rev-vdW-DF2 predicts that Si₂Cl₆/Si-covered δ-Ni₂Si(100) (b < a < c, Ni-terminated, 13.4 Si/nm²) (1.05 nm² surface supercell) (remark: this method missed its lab check on clean surfaces; it binds differently on the clean surface) has an adsorption energy difference from the bare surface (positive if weaker) of 0.50 eV.
r2SCAN+rVV10 on rescaled r2SCAN geometries predicts that Cl at a vacancy trap on the Si sublattice of hexagonal Pd₂Si (No. 189) (lowest-energy Si site) (remark: not checked against measurements) has a log10 of the vacancy concentration per host atom required to trap 50% of the Cl at 100 °C of -35.0, a log10 of the vacancy concentration per host atom required to trap 50% of the Cl at 400 °C of -19.6 and a log10 of the vacancy concentration per host atom required to trap 50% of the Cl at 800 °C of -12.5.
PBEsol predicts that grain-boundary diffusion of interstitial O along the Σ5 (210)[001] STGB of CsCl-type RuAl (remark: not checked against measurements) has an activation energy for migration along [001] of 0.28 eV, an activation energy for migration along [1-20] of 1.65 eV, a lowest-direction migration energy relative to bulk of -1.10 eV and a migration barrier in the easiest direction minus the bulk's, plus the segregation energy of -1.96 eV.
r2SCAN+rVV10 gives a surface N atom (bonded to 2 Si, and to Si of the adsorbate; 0.2 Å below the adsorbate-free surface's top heavy atom) beside reacted SiHCl3 (split into Cl2HSi (on N and Si) and Cl (on Si)) on clean β-Si₃N₄(0001) surface (coverage 0.67 × 10¹⁴ cm⁻²) (remark: the surface is metastable, as it has a lower form; other products may be lower) a shortest N-Si bond distance of 1.75 Å, a maximum N–Si bond length of 1.77 Å and a length of the N-Si bond to the adsorbed species of 1.70 Å.
HSE06 on r2SCAN geometries gives an In atom (bonded to 5 O; 2.60 Å from the defect) at an O vacancy holding one H (charge +1; as H on metal; the missing O was bonded to 3 In; nearest metals In at 1.9 Å, In at 2.3 Å, In at 2.6 Å, Zn at 3.3 Å and Zn at 3.3 Å) in amorphous InZnO_x (In/Zn = 1/1) (remark: such values missed their lab check, which had only other elements; a learned potential made the glass; includes a lasting rearrangement of the glass) a ¹¹⁵In quadrupolar coupling constant C_Q of 370 MHz.
r2SCAN-D4//ωB97X-D3(BJ) gives the bimolecular gas-phase exchange ZrF₄ + GeH₄ → ZrHF₃ + GeH₃F (remark: not checked against measurements) a ΔrH(298 K) of 173.5 kJ/mol.
r2SCAN-D4/SMD//B3LYP-D4 predicts that the reaction in water of the OH⁻ anion with the silicon nitride model compound SiF₃-NHSiH₃ to break the Si–N bond (6 added explicit waters, c(etchant) = 1 mol/L, along the associative path) (remark: this method missed its lab check) has a relative Gibbs energy of the pre-reactive complex (25 °C, separated reactants as zero) of 9.9 kJ/mol, a Gibbs free energy of the first transition state (Si-O bond formation and H transfer) relative to the separated reactants at 25 °C of 29.2 kJ/mol, a G_rel of the 1st intermediate (adduct, T = 25 °C, referenced to separated reactants) of -72.4 kJ/mol, a free energy of the second transition state (formation of the Si–O bond) relative to the isolated reactants at 25 °C of -17.4 kJ/mol, a Gibbs energy ΔG of the 2nd intermediate (addition complex) relative to the infinitely separated reactants at 25 °C of -27.0 kJ/mol and a G(TS3, 2 H transfers) − ΣG(isolated reactants) at 25 °C of -19.4 kJ/mol.
r2SCAN+rVV10 gives Zn/Cu(111) (single adatom) a distance to the closest Cu atom at the transition state for the easiest surface hop of 2.35 Å, a zTS − z_top(clean) for the lowest-barrier hop of 1.89 Å, a Bader charge at the saddle point for the most favorable hop of 0.20 e and an abs(μ_spin) on the adatom (Hirshfeld, easiest-hop saddle) of 0.00 Bohr magnetons.
harmonic transition-state theory on rev-vdW-DF2 gives the reaction PFO* → PF* + O* on Rh(100) (remark: this method missed its lab check on barriers) a log10 of the rate constant of the forward reaction in s⁻¹ at 200 °C of 1.0, a log10 of the rate constant of the forward reaction in s⁻¹ at 300 °C of 3.1, a log10 of the rate constant of the forward reaction in s⁻¹ at 400 °C of 4.6 and a base-10 logarithm of the per-site reverse rate constant in s⁻¹ at 300 °C and unit coverages of -0.7.
RPBE//r2SCAN+rVV10 predicts that the reaction O-Zr(NMe2)3* + H2O → O-Zr(NMe2)2(OH)* + HNMe2 (co-reactant's ligand exchange; following O-H* + Zr(NMe2)4 → O-Zr(NMe2)3* + HNMe2; the grafted Zr is bonded to two O and one OH of the surface) on monoclinic HfO₂(001) hydroxylated to 7.6 bridging OH/nm² (1.06 nm² surface cell) (remark: not checked against measurements) has an energy change on reactant adsorption (adsorbed minus separated) of -0.10 eV, a reaction energy from separated reactants to separated products of -0.44 eV, a ΔE from infinitely separated reactants to infinitely separated products for the best of the sites tested of -1.74 eV, an E(adsorbed products before desorption) − E(separated reactants) of -0.24 eV and a desorption energy of the gas-phase product of -0.20 eV.
r2SCAN gives an O atom (bonded to 1 In and 2 Ga; 3.93 Å from the defect) at an O vacancy holding one H (charge -1; as H on metal; the missing O was bonded to 3 In; nearest metals In at 1.9 Å, In at 2.2 Å, In at 2.2 Å, Zn at 3.5 Å and Zn at 3.5 Å) in amorphous In-Ga-Zn oxide (In:Ga:Zn = 3:1:2) (remark: such values missed their lab check; a learned potential made the glass; it may ionize in a larger cell; metals trap two of the electrons, and in HSE06 such forms are almost never as stable as charge +1; includes a lasting rearrangement of the glass) a ¹⁷O quadrupolar coupling constant C_Q of 4.66 MHz and an EFG tensor asymmetry of 0.66.
rev-vdW-DF2 predicts that the elementary step CH₃CH₂I* → C₂H₅* + I* on I-covered Ir(111) with 4.8 preadsorbed I atoms per nm² (1.03 nm² surface supercell) (remark: not checked against measurements) has a reaction energy at infinite separation of the adsorbed species of -0.64 eV.